When a Ga atom (bonded to 4 O at 1.81 to 1.88 Å) (the lower in coupling of 2 such) in InGaZnO4 (amorphous, quench rate = 3 K/ps) (defect-free, melt-quenched sample 5) is calculated with r2SCAN with semicore states (remark: such values missed their lab check; a learned potential made the glass), the ⁷¹Ga quadrupole coupling C_Q (eQV_zz/h) is -18.7 MHz.